First-principles data

[rVV10] PdO2 [R-3m]: calculated bandgap = 0.9 eV
[TASK] NaLi3TiS4 [P-43m]: calculated bandgap = 3.4 eV
[HSE] MgAl5 [P-62m], in the unit cell of MgGa5: calculated bandgap = 0.0 eV
[PBEsol+SOC] Mg4Co [I4/m]: calculated bandgap = 0.0 eV
[DD-RSH-CAM] AuGaS2 [P42/m]: calculated bandgap = 4.9 eV
[r²SCAN] VTaNbC3 [P-3m1]: calculated bandgap = 0.0 eV
[MS1] MgZnS2 [I-42d]: calculated bandgap = 3.5 eV
[HSE] Ga2Se3 [Imm2], in the unit cell of Ga2S3: calculated bandgap = 1.9 eV; vs expt.: unstrained Ga2Se3 (phase not stated): band gap 1.98 eV